HSE06 predicts that Au substituting for Nb in Nb3Ir (Pm-3n) (1 in 24) (remark: doubtful) has a substitution energy of 1.3 eV.